At the r²SCAN level, silver interstitial in amorphous La<sub>2</sub>Si<sub>2</sub>O<sub>7</sub> (charge +1, mean over cells' lowest sites) (remark: this method missed its lab check; a learned potential made the glass) shows a shortest Ag–X distance (X = any atom) of 2.14 Å.
According to r²SCAN+rVV10, a surface N atom (bonded to 3 Ga, and to Al of the adsorbate; 0.2 Å above the adsorbate-free surface's top heavy atom; one of 2 alike) beside reacted AlMe2Cl (split into CH3AlCl (on Ga and N) and CH3 (on Ga)) on clean (10-10) surface of GaN (coverage 1.01 per nm²) (remark: other products may be lower) has a smallest bonded N–Ga distance of 1.94 Å, a largest bonded N–Ga distance of 2.02 Å and a bond length between surface N and adsorbate Al of 1.96 Å.
According to PBEsol on r²SCAN geometries, interstitial platinum diffusion in titanium diboride [P6/mmm] (remark: not checked against measurements; may not be converged with the cell's size) has a dissolution energy of Pt at the rate-limiting saddle point (reference: bulk platinum) of 12.03 eV.
According to transition-state theory with Eckart tunneling on ωB97M-V//ωB97X-D3(BJ), gas-phase abstraction from HfI<sub>4</sub> by GeH<sub>3</sub> to form HfI<sub>3</sub> and GeH<sub>3</sub>I (remark: not checked against measurements; part of the path wasn't followed, so the barrier may be higher; strong spin-orbit coupling is left out) has a decadic logarithm of the fraction of reactive collisions in the infinite-pressure limit at 100 °C of -9.7, a decadic logarithm of the fraction of reactive collisions in the infinite-pressure limit at 200 °C of -8.6, a decadic logarithm of the fraction of reactive collisions in the infinite-pressure limit at 300 °C of -7.8 and a decadic logarithm of the fraction of reactive collisions in the infinite-pressure limit at 400 °C of -7.3.
At the TASK on r²SCAN geometries level, Si-substituted AlAs (F-43m, 1.56% Si occupancy on the Al site, 3.4×10²⁰ cm⁻³) (periodic array of neutral dopants, at the undoped r2SCAN lattice, no spin-orbit coupling) (remark: the same calculation in HSE06 missed its lab check) shows a Fermi energy measured from the top of the valence band of 2.610 eV, a conduction-electron optical mass m<sub>opt</sub> of 0.387 m_e and a bare plasma energy of 1.10 eV.
According to rev-vdW-DF2, CH<sub>2</sub>CCH<sub>2</sub> adsorbed on Si-terminated IrSi(011) (axes b < a < c) precovered with 16.5 Si per nm² (1.57 nm² cell) (remark: this method missed its lab check on clean surfaces; the surface itself rearranges) has an energy of adsorption (negative = exothermic) of -2.58 eV and an adsorption energy relative to that on the clean surface (positive = destabilized) of -0.68 eV.
According to r²SCAN+rVV10, the reaction O-H* + CrO2Cl2 → O-CrO2Cl* + HCl (first ligand exchange) on α-cristobalite SiO2(101) with 4.9 single silanols per nm² (1.63 nm² cell) has a Bader charge on the reacting H atom in the transition state of 0.62 e, a Bader charge on the reacting Cr atom in the transition state of 2.07 e and a Bader charge on the reacting Cl atom in the transition state of -0.65 e.
At the PBE0-D3(BJ)//ωB97X-D3(BJ) level, the gas-phase reaction WF<sub>5</sub>I + HI → WF<sub>4</sub>I<sub>2</sub> + HF (remark: the same calculation in ωB97M-V missed its lab check on transition metals' reaction enthalpies) shows an enthalpy of reaction at 298 K of 28.1 kJ/mol.
According to r²SCAN+rVV10, the reaction Cd* + 2 F* + 2 SiI4(g) → Cd vacancy + CdI2(g) + 2 SiFI3(g) at a top Cd atom (originally bonded to 7 F) on CdF<sub>2</sub> surface with (111) orientation (1.50 nm² cell) (remark: this method missed its lab check on which materials etch) has a net reaction energy per atom removed of 1.13 eV.
At the optB88-vdW//rev-vdW-DF2 level, SiH<sub>2</sub>CH<sub>3</sub>/C54-TiSi<sub>2</sub>(111) (Si termination, C<sub>6</sub>H<sub>6</sub> precoverage 1.7 nm⁻²) (1.82 nm² cell) (remark: the same calculation in rev-vdW-DF2 missed its lab check on clean surfaces) shows a formation energy relative to CH<sub>4</sub>(g), SiH<sub>4</sub>(g) and H<sub>2</sub>(g) of -0.31 eV.
According to ωB97M-V//r²SCAN+rVV10, a neutral Sb atom on N's site in clean GaN (10-10) facet (1.32 nm² cell) (remark: r2SCAN+rVV10 missed its lab check; includes a rearrangement of the surface) has a subsurface segregation energy from layer 6 to layer 3, negative if favored of -0.62 eV.
According to HSE, C on Si's site near the interface of nitrided SiO2 on the polar faces of 4H-SiC (1.9 Å into the amorphous SiO2 from interface 2, the C face, (000-1), of 4H-SiC against nitrided SiO2, at a site bonded to 4 O) (remark: one site in one model; this method missed its lab check) has an E<sub>t</sub> − E<sub>v</sub> (+2/+1), 4H-SiC of 0.23 eV, an E<sub>CBM</sub> − ε(+2/+1) in 4H-SiC of 2.90 eV, a thermodynamic charge-state transition energy (+2/+1) measured from the valence band top of amorphous SiO<sub>2</sub> of 2.52 eV, a trap depth below the conduction band of amorphous SiO<sub>2</sub>, +2/+1 transition of 4.95 eV, an E<sub>t</sub> − E<sub>v</sub> (+1/0), 4H-SiC of 0.55 eV and an E<sub>CBM</sub> − ε(+1/0) in 4H-SiC of 2.58 eV.